| Compound | Space group | Case | Theory | Remark | Surface energy [J/m²] |
|---|---|---|---|---|---|
| tetragonal Li14Mg4Cd2ZnSi7Te28(101) slab | #82 | - | r²SCAN | perhaps lowered by a distortion | 0.44 |
| SiPF7 | P213 | (221) surface | r2SCAN+rVV10 | - | 0.11 |